Crystal  Space group  Case  Functional  Remark  Result
SnCl4  P2/c  -  PBE+D3(BJ)  -  static dielectric constant 8
GeSi7  Pmm2  -  LDA  -  bulk modulus 94 GPa
Ge2ZrTiO6  R3m  -  SevenNet-0 (machine-learned potential)  without LO-TO splitting  highest zone-center phonon frequency 746 cm⁻¹
Sb2S3  -  sheet, -1.6% uniaxial strain along a shortest lattice vector  SCAN  -  electron affinity 5.1 eV
Na2PdI6  I4/mmm  -  PET-OMat-S (machine-learned potential)  -  lowest optical phonon at the zone centre (negative if imaginary) -64.02 cm⁻¹
TaSbO5  P2/m  -  PBE  -  mean distance from the Sb site to its 6 nearest neighbours 2.004 Å
HfZrNbN3  Imm2  -  r²SCAN  doubtful: it includes the strain energy of another functional's geometry  formation energy -1.7 eV per atom
AlInGa2O6  P-3m1  -  LAK  -  mean electron effective mass 0.29 electron masses